Calculated properties

* Pt2AlSn (space group P21/m): DFT-r2SCAN formation energy -0.8 eV atom⁻¹
* EuP5O14 (space group P21/c): DFT-r2SCAN average partial charge on europium by Bader partitioning 2.36 e, average partial charge on phosphorus by Bader partitioning 3.88 e, average partial charge on oxygen by Bader partitioning -1.56 e